Sr2La2Cr3MoO12 [C2/m, #12] / DFT-HSE06 / computed band gap: 1.4 eV